Co3Pd intermetallic (space group No. 59) | GGA-PBEsol | formation energy: 0.05 eV/atom